| crystal | symmetry | system | theory | remark | result | observed |
|---|---|---|---|---|---|---|
| cubic Rb₂O(111) contacted by tetragonal Ba₂Nb₅O₉(001) | - | - | r2SCAN+rVV10 with HSE06 band edges | this method failed a lab check: a barrier's change between two metals on one substrate | electron barrier 0.858 eV; hole barrier 1.89 eV | - |
| orthorhombic AlGaN₂(100) [wurtzite (11-20)]/cubic LiBr(110) stack | - | - | r2SCAN+rVV10 with HSE06 band edges | - | valence offset (film less substrate) 1.06 eV; conduction offset (film less substrate) -0.688 eV | - |
| N₂ThY | P4/mmm | - | r²SCAN | - | density 8.99 g/cm³; energy above competing phases 28 meV/atom; cohesive energy 6.73 eV/atom; states at Fermi level 0.26 per eV per atom | - |
| Gd contact on SiGe(110) | - | - | r2SCAN with HSE06 band edges | 4f levels left out | electron barrier 0.547 eV; hole barrier 0.487 eV | - |
| hexagonal TaB₂(101̄1) with a hexagonal ScB₂(101̄1) overlayer | - | - | r2SCAN+rVV10 | - | work of separation 5.67 J/m²; shortest distance across 1.76 Å; contact potential -0.699 eV | - |
| orthorhombic WP₂(010) with a rhombohedral As(0001) overlayer | - | - | r2SCAN+rVV10 | - | work of separation 0.519 J/m²; shortest distance across 2.89 Å; contact potential -0.672 eV | - |
| Imma MgB7(010) on I-42d CuGaSe2(101) | - | - | r2SCAN+rVV10 with HSE06 band edges | - | valence offset (film less substrate) -0.548 eV; conduction offset (film less substrate) 0.241 eV | - |
| cubic PtSn₂(111) with a TaN(101̄1) [P6̄2m] overlayer | - | - | r2SCAN+rVV10 | - | work of separation 1.44 J/m²; shortest distance across 2.12 Å; contact potential -0.250 eV | - |
| rhombohedral CdCN₂(011̄2) contacted by hexagonal Ti(101̄1) | - | - | r2SCAN+rVV10 with HSE06 band edges | this method failed a lab check: a barrier's change between two metals on one substrate | electron barrier 1.37 eV; hole barrier 2.23 eV | - |
| monolayer InSe on Ca2N | - | - | r2SCAN+rVV10 with HSE06 band edges | the sheet didn't stay whole; this method failed a lab check: a barrier's change between two contacts, against spectra | electron barrier 0.348 eV; hole barrier 2.06 eV | - |
| zinc-blende BN(110)/rhombohedral YOF(0001) stack | - | - | r2SCAN+rVV10 with HSE06 band edges | - | valence offset (film less substrate) 1.04 eV; conduction offset (film less substrate) 0.174 eV | - |
| P-4m2 Si3Ge(112) [diamond structure (110)] on Pa-3 SrN2O6(110), fit 2 | - | - | r2SCAN+rVV10 with HSE06 band edges | - | valence offset (film less substrate) 4.76 eV; conduction offset (film less substrate) -0.198 eV | - |
| chalcopyrite MgGeAs₂(100) with a rhombohedral Ti₅Al₂C₃(0001) overlayer | - | - | r2SCAN+rVV10 | - | shortest distance across 2.44 Å; interface dipole 0.832 eV | - |
| cubic CuBr(110)/orthorhombic Sr₃Sn₂O₇(100) stack, fit 2 | - | - | r2SCAN+rVV10 with HSE06 band edges | - | valence offset (film less substrate) 1.59 eV; conduction offset (film less substrate) -0.356 eV | - |
| rhombohedral MoB₂(101̄4) with a face-centered cubic Pt(111) overlayer | - | - | r2SCAN+rVV10 | - | work of separation 4.12 J/m²; shortest distance across 2.07 Å; contact potential 1.02 eV | - |
| LiYF₄(112) (scheelite type)–Cr(110) interface | - | - | r2SCAN+rVV10 | this method failed a lab check: a work of adhesion's change between two substrates | work of separation 0.870 J/m²; work of adhesion (at most twice the metal's surface energy) 0.869 J/m²; contact angle 136 degrees | - |
| tetragonal PtS(101) contacted by hexagonal ScB₂(112̄0) | - | - | r2SCAN+rVV10 with HSE06 band edges | this method failed a lab check: a barrier's change between two metals on one substrate | electron barrier 0.554 eV; hole barrier 1.01 eV | - |
| interface between AlIr and a-Al₂O₃ | - | - | r²SCAN | a learned potential made the glass; this method failed a lab check: effective work function on HfO₂ | effective work function 4.17 eV | - |
| RuSi2 | Cmce | - | r²SCAN | - | energy of formation -0.57 eV/atom | RuSi2 (phase not stated): formation enthalpy -16 kcal/mol (298 K) |
| P42/mnm TiO2(101) on P-31m SrSb2O6(11-20) | - | - | r2SCAN+rVV10 | - | work of separation 1.50 J/m²; shortest distance across 1.91 Å; interface dipole 0.732 eV | - |
| cubic BaSe(100) with a hexagonal AuSn(101̄1) overlayer | - | - | r2SCAN+rVV10 | - | shortest distance across 2.62 Å; interface dipole 1.56 eV | - |
| double perovskite strontium yttrium niobate | - | (010)-oriented surface | r²SCAN | - | surface energy 1.20 J/m2 | - |
| ZrCu2Al5 | I4/mmm | - | r²SCAN | - | volume 15.0 Å³/atom | - |
| tetragonal HgCdTe₂(100) [zincblende (110)] with a D019 Ti₃Al(202̄1) overlayer | - | - | r2SCAN+rVV10 | - | shortest distance across 2.70 Å; interface dipole -0.104 eV | - |